At the DFT-PBEsol level, Co3Cu4Pt (P3m1) shows a unit-cell edge length a of 2.554 Å, a lattice parameter c of 16.55 Å, a density of 11.12 g/cc, an average nearest-neighbour interatomic distance of 2.482 Å, a minimum first-shell distance around Co of 2.378 Å and a maximum first-shell Co–neighbour separation r_max of 2.554 Å.